Simulation summary

compound  space group  theory  result
NiPdGe2  P21/m  DFT (r2SCAN)  theoretical density 8.74 g/cm³; energy relative to competing phases 16 meV/atom; cohesive energy of the solid 4.45 eV per atom; density of states at the Fermi level 0.35 per eV per atom
Sb8Te9  R-3m  r2SCAN+rVV10  theoretical density 6.37 g/cm³; energy relative to competing phases -2 meV/atom; cohesive energy of the solid 2.76 eV per atom; density of states at the Fermi level 0.01 per eV per atom
K6Pb2O5  P-1  DFT (r2SCAN)  theoretical density 4.09 g/cm³; energy relative to competing phases -10 meV/atom; cohesive energy of the solid 3.31 eV per atom
BaTe4O9  C2/c  DFT (r2SCAN)  theoretical density 5.48 g/cm³; energy relative to competing phases -1 meV/atom; cohesive energy of the solid 4.07 eV per atom
InSnSb  Pnma  r2SCAN+rVV10  theoretical density 7.14 g/cm³; energy relative to competing phases 234 meV/atom; cohesive energy of the solid 2.87 eV per atom; density of states at the Fermi level 0.44 per eV per atom
TaW  Cmmm  DFT (r2SCAN)  theoretical density 18.05 g/cm³; energy relative to competing phases 46 meV/atom; cohesive energy of the solid 8.02 eV per atom; density of states at the Fermi level 0.76 per eV per atom
fluorite-type PtGa2  Fm-3m  DFT (r2SCAN)  theoretical density 10.62 g/cm³; energy relative to competing phases -44 meV/atom; cohesive energy of the solid 4.41 eV per atom; density of states at the Fermi level 0.36 per eV per atom
Ca6ZrS8  Fm-3m  DFT (r2SCAN)  theoretical density 2.70 g/cm³; energy relative to competing phases -6 meV/atom; cohesive energy of the solid 5.12 eV per atom